First-principles data

With r²SCAN, we obtain for hexagonal Li3Ca2YbPb3 (P-6m2, no. 187) an average atomic basin volume of lithium from Bader analysis of 4.1 Å³, an average atomic basin volume of calcium from Bader analysis of 16.3 Å³, an average atomic basin volume of ytterbium from Bader analysis of 20.2 Å³ and an average atomic basin volume of lead from Bader analysis of 54.7 Å³.
With r²SCAN, we obtain for orthorhombic Al3O3N (Pnma, no. 62) an average atomic basin volume of aluminum from Bader analysis of 3.4 Å³, an average atomic basin volume of oxygen from Bader analysis of 12.8 Å³ and an average atomic basin volume of nitrogen from Bader analysis of 14.9 Å³.
With r²SCAN, we obtain for rhombohedral Ca2Rh3Au (R-3m, no. 166) an average atomic basin volume of calcium from Bader analysis of 13.0 Å³, an average atomic basin volume of rhodium from Bader analysis of 20.5 Å³ and an average atomic basin volume of gold from Bader analysis of 22.5 Å³.
With r²SCAN, we obtain for rhombohedral AgPS2 (R-3, no. 148) an average atomic basin volume of silver from Bader analysis of 20.0 Å³, an average atomic basin volume of phosphorus from Bader analysis of 19.6 Å³ and an average atomic basin volume of sulfur from Bader analysis of 22.8 Å³.
With r²SCAN+U+rVV10, we obtain for monoclinic NaFe2I8 (C2/m, no. 12) an average atomic basin volume of sodium from Bader analysis of 9.9 Å³, an average atomic basin volume of iron from Bader analysis of 13.9 Å³ and an average atomic basin volume of iodine from Bader analysis of 49.2 Å³.
Calculations on rhombohedral La12Co7Al (R-3, no. 148) with r²SCAN yield an average atomic basin volume of lanthanum from Bader analysis of 32.4 Å³, an average atomic basin volume of cobalt from Bader analysis of 22.0 Å³ and an average atomic basin volume of aluminum from Bader analysis of 8.9 Å³.
Calculations on rhombohedral LaPt9In2 (R-3m, no. 166) with r²SCAN yield an average atomic basin volume of lanthanum from Bader analysis of 19.7 Å³, an average atomic basin volume of platinum from Bader analysis of 18.3 Å³ and an average atomic basin volume of indium from Bader analysis of 17.3 Å³.
With r²SCAN, we obtain for RaPb(BO3)2 (R-3) an average atomic basin volume of radium from Bader analysis of 28.7 Å³, an average atomic basin volume of lead from Bader analysis of 13.6 Å³, an average atomic basin volume of boron from Bader analysis of 1.7 Å³ and an average atomic basin volume of oxygen from Bader analysis of 16.1 Å³.
With r²SCAN, we obtain for monoclinic ScMgHfZr3 (P2_1/m, no. 11) an average atomic basin volume of scandium from Bader analysis of 16.8 Å³, an average atomic basin volume of magnesium from Bader analysis of 10.5 Å³, an average atomic basin volume of hafnium from Bader analysis of 33.9 Å³ and an average atomic basin volume of zirconium from Bader analysis of 26.7 Å³.
Calculations on tetragonal ScMg2Zr2 (I4/mmm, no. 139) with r²SCAN yield an average atomic basin volume of scandium from Bader analysis of 14.3 Å³, an average atomic basin volume of magnesium from Bader analysis of 14.1 Å³ and an average atomic basin volume of zirconium from Bader analysis of 35.8 Å³.
Calculations on orthorhombic NiPd4Pt2 (Cmmm, no. 65) with r²SCAN yield an average atomic basin volume of nickel from Bader analysis of 10.5 Å³, an average atomic basin volume of palladium from Bader analysis of 14.8 Å³ and an average atomic basin volume of platinum from Bader analysis of 16.5 Å³.
With r²SCAN, we obtain for tetragonal Ca2ScRh5Si2 (P4/mbm, no. 127) an average atomic basin volume of calcium from Bader analysis of 12.2 Å³, an average atomic basin volume of scandium from Bader analysis of 10.8 Å³, an average atomic basin volume of rhodium from Bader analysis of 21.9 Å³ and an average atomic basin volume of silicon from Bader analysis of 10.6 Å³.
Calculations on monoclinic K2Sc2NpSe6 (C2/m, no. 12) with r²SCAN+rVV10 yield an average atomic basin volume of potassium from Bader analysis of 22.0 Å³, an average atomic basin volume of scandium from Bader analysis of 10.9 Å³, an average atomic basin volume of neptunium from Bader analysis of 20.0 Å³ and an average atomic basin volume of selenium from Bader analysis of 37.4 Å³.
Calculations on CoNi2P (Pnma) with r²SCAN yield an average atomic basin volume of cobalt from Bader analysis of 10.8 Å³, an average atomic basin volume of nickel from Bader analysis of 10.4 Å³ and an average atomic basin volume of phosphorus from Bader analysis of 12.2 Å³.
With r²SCAN, we obtain for tetragonal CaMg4Au5 (P4/mmm, no. 123) an average atomic basin volume of calcium from Bader analysis of 13.4 Å³, an average atomic basin volume of magnesium from Bader analysis of 5.8 Å³ and an average atomic basin volume of gold from Bader analysis of 30.0 Å³.
Calculations on orthorhombic Sr2CaCu (Cmcm, no. 63) with r²SCAN yield an average atomic basin volume of strontium from Bader analysis of 30.6 Å³, an average atomic basin volume of calcium from Bader analysis of 37.4 Å³ and an average atomic basin volume of copper from Bader analysis of 54.8 Å³.
Calculations on hexagonal ordered Ba0.5Ca0.5Te (P6_3/mmc, no. 194) with r²SCAN+rVV10 yield an average atomic basin volume of barium from Bader analysis of 30.1 Å³, an average atomic basin volume of calcium from Bader analysis of 15.2 Å³ and an average atomic basin volume of tellurium from Bader analysis of 51.5 Å³.
Calculations on tetragonal Ba5GeSi2 (I4/mcm, no. 140) with r²SCAN yield an average atomic basin volume of barium from Bader analysis of 33.7 Å³, an average atomic basin volume of germanium from Bader analysis of 55.6 Å³ and an average atomic basin volume of silicon from Bader analysis of 38.8 Å³.
With r²SCAN, we obtain for Zr6MnAs2 (P-62m) an average atomic basin volume of zirconium from Bader analysis of 17.6 Å³, an average atomic basin volume of manganese from Bader analysis of 22.1 Å³ and an average atomic basin volume of arsenic from Bader analysis of 25.7 Å³.
With r²SCAN+rVV10, we obtain for rhombohedral CaSn2Sb2 (R-3m, no. 166) an average atomic basin volume of calcium from Bader analysis of 15.5 Å³, an average atomic basin volume of tin from Bader analysis of 27.5 Å³ and an average atomic basin volume of antimony from Bader analysis of 40.8 Å³.
With r²SCAN, we obtain for triclinic AgAu4Zn7 (P-1, no. 2) an average atomic basin volume of silver from Bader analysis of 18.8 Å³, an average atomic basin volume of gold from Bader analysis of 21.1 Å³ and an average atomic basin volume of zinc from Bader analysis of 13.1 Å³.
Calculations on orthorhombic NdPtGa (Pnma, no. 62) with r²SCAN yield an average atomic basin volume of neodymium from Bader analysis of 19.2 Å³, an average atomic basin volume of platinum from Bader analysis of 26.5 Å³ and an average atomic basin volume of gallium from Bader analysis of 16.5 Å³.
Calculations on monoclinic La6PdSe5 (C2/m, no. 12) with r²SCAN+rVV10 yield an average atomic basin volume of lanthanum from Bader analysis of 23.4 Å³, an average atomic basin volume of palladium from Bader analysis of 34.5 Å³ and an average atomic basin volume of selenium from Bader analysis of 32.6 Å³.
With r²SCAN, we obtain for GdFe2Si2 (I4/mmm) an average atomic basin volume of gadolinium from Bader analysis of 16.4 Å³, an average atomic basin volume of iron from Bader analysis of 13.3 Å³ and an average atomic basin volume of silicon from Bader analysis of 17.9 Å³.